Crystal, Space group, Method, Onset of direct absorption at 1 per μm [eV], Calculated onset above band gap [eV], Onset of direct absorption at 10 per μm [eV], Direct absorption at 589 nm [per μm], Efficiency of an ideal solar cell 0.5 μm thick by direct absorption [%]
FeInTeO6, "P4_2nm, No. 102", r2SCAN+U shifted to the HSE06 gap, 3.80, 0.41, 4.12, 0.00, 0.3